compound & functional & remark & result \\
\hline
a-Nb$_{11}$Si$_{2.2}$Te$_{18.3}$O$_{68.5}$ & r2SCAN with HSE06's shift & a learned potential made the glass & calculated Tauc gap 3.67 eV; refractive index at 633 nm 2.147 \\
a-Al$_{23.5}$Si$_{15}$O$_{53.4}$N$_{8}$ & a learned potential & - & density 2.749 g cm⁻³; number density n 81.79 atoms/nm³; mean cation coordination number 4.218 \\
amorphous germanium-antimony-tellurium-selenium (21 at.% Ge, 10 at.% Sb, 9 at.% Te and 60 at.% Se) & r2SCAN & a learned potential made the glass & static dielectric constant 11.5 \\
amorphous tantala & r2SCAN & a learned potential made the glass & static dielectric constant 22.5 \\
a-Ge$_{26.7}$Ga$_{8}$O$_{65.3}$ & r2SCAN+rVV10 & a learned potential made the glass & density 4.066 g cm⁻³; Young's modulus E 56.1 GPa; mean cation coordination number 4.17; average distance between bonded atoms 1.787 Å; per-atom formation energy -1.75 eV atom⁻¹ \\
amorphous germanium-arsenic-selenium (40 at.% Ge, 21 at.% As and 39 at.% Se) & r2SCAN with HSE06's shift & a learned potential made the glass & refractive index at 1550 nm 3.692 \\
amorphous Al34Hf33Ti33 oxide & r2SCAN+rVV10 & a learned potential made the glass & density 5.779 g cm⁻³; Young's modulus E 136 GPa; mean cation coordination number 5.57; average distance between bonded atoms 1.969 Å; per-atom formation energy -3.42 eV atom⁻¹ \\
iron-tantalum-boron metallic glass (59 at.% Fe, 17 at.% Ta and 24 at.% B) & r2SCAN & a learned potential made the glass & density 9.781 g cm⁻³; average coordination number Z 12.1; average distance between bonded atoms 2.517 Å; per-atom formation energy -0.0163 eV atom⁻¹ \\